DFT results

## Mg3Rh2RuSn3 (P-62m, #189), neutral tin on the magnesium site, 27-atom cell, from the pure elements
DFT-PBEsol results
E_f: 0.14 eV